Computed values

* H2O adsorbed on Ru(0001), with a quarter layer of O in hcp hollows (2×2), coverage 0.99 per nm², intact: RPBE shortest bond from adsorbate O to surface Ru 2.36 Å